Compound & Space group & Theory & Result \\
\hline
C16H9MnO6 & P-1 & r²SCAN+rVV10 shifted to the HSE06 gap & index of refraction at 589 nm for light polarized 32° from the c-axis 1.78; refractive index for 589 nm light polarised at an angle of 16° to the a-axis 1.91; RI at 589 nm (vibration direction 52° from b) 2.00 \\
F6Na2NiPb & C2/m & r²SCAN+U shifted to the HSE06 gap & index of refraction for b-polarized light (589 nm) 1.59; index of refraction at 589 nm for light polarized 26° from the c-axis 1.60; refractive index for 589 nm light polarised at an angle of 59° to the a-axis 1.60 \\
Br6CsDyMn & P312 & r²SCAN+U+rVV10 shifted to the HSE06 gap & ordinary refractive index at 589 nm 1.78; c-axis refractive index at 589 nm 1.77 \\
NaIrIO6 & P312 & r²SCAN shifted to the HSE06 gap & ordinary refractive index at 589 nm 2.27; c-axis refractive index at 589 nm 1.97 \\
Li3Nb2O6V & C2/m & r²SCAN+U shifted to the HSE06 gap & index of refraction at 589 nm for light polarized 33° from the c-axis 2.07; refractive index for 589 nm light polarised at an angle of 49° to the a-axis 2.84; index of refraction for b-polarized light (589 nm) 5.52 \\
CuLiPaTe3 & Cmcm & r²SCAN+rVV10 shifted to the HSE06 gap & na(589 nm) 2.79; index of refraction for b-polarized light (589 nm) 3.36; c-axis refractive index at 589 nm 3.99 \\
Fe4GeO8 & C2/m & r²SCAN+U shifted to the HSE06 gap & index of refraction at 589 nm for light polarized 53° from the c-axis 2.16; refractive index for 589 nm light polarised at an angle of 20° to the a-axis 2.18; RI at 589 nm (vibration direction 12° from b) 2.27 \\
Mo4Nd2O15 & P-1 & r²SCAN shifted to the HSE06 gap & RI at 589 nm (vibration direction 59° from b) 2.04; index of refraction at 589 nm for light polarized 27° from the c-axis 2.08; refractive index for 589 nm light polarised at an angle of 27° to the a-axis 2.10 \\
PtSSe & P3m1 & r²SCAN+rVV10 shifted to the HSE06 gap & ordinary refractive index at 589 nm 6.05; c-axis refractive index at 589 nm 3.62 \\
C12H9O3PSe & R3c & r²SCAN+rVV10 shifted to the HSE06 gap & ordinary refractive index at 589 nm 1.90; c-axis refractive index at 589 nm 1.88 \\
ICl (iodine monochloride) & P21/c & r²SCAN+rVV10 shifted to the HSE06 gap & index of refraction at 589 nm for light polarized 21° from the c-axis 1.81; index of refraction for b-polarized light (589 nm) 2.74; refractive index for 589 nm light polarised at an angle of 20° to the a-axis 3.23 \\
BiO(NO3) (bismuthyl nitrate) & Aem2 & r²SCAN shifted to the HSE06 gap with spin–orbit coupling & na(589 nm) 2.15; index of refraction for b-polarized light (589 nm) 2.24; c-axis refractive index at 589 nm 2.08 \\
C10H16N2O8Pd & P1 & r²SCAN+rVV10 shifted to the HSE06 gap & refractive index for 589 nm light polarised at an angle of 47° to the a-axis 1.63; RI at 589 nm (vibration direction 11° from b) 1.66; index of refraction at 589 nm for light polarized 35° from the c-axis 1.81 \\
Ba2Br2Te & P-3m1 & r²SCAN+rVV10 shifted to the HSE06 gap & ordinary refractive index at 589 nm 2.12; c-axis refractive index at 589 nm 2.08 \\
N4Na2UZr & P2/m & r²SCAN shifted to the HSE06 gap & index of refraction at 589 nm almost perpendicular to the ab-plane 2.32; index of refraction for b-polarized light (589 nm) 2.92; refractive index for 589 nm light polarised at an angle of 3° to the a-axis 3.10 \\
KORbSSeSi & P-1 & r²SCAN+rVV10 shifted to the HSE06 gap & refractive index for 589 nm light polarised at an angle of 33° to the a-axis 1.79; index of refraction at 589 nm for light polarized 40° from the c-axis 1.84; RI at 589 nm (vibration direction 37° from b) 2.01 \\